With HSE06, we obtain for lead substituting for tin ($\mathrm{Pb_{Sn}}$) (site 1 of 2) in ordered Mg$_{0.5}$Zn$_{0.5}$SnAs$_2$ (space group I$\bar{4}$, No. 82) (1 in 10) a substitution energy of 0.7 eV.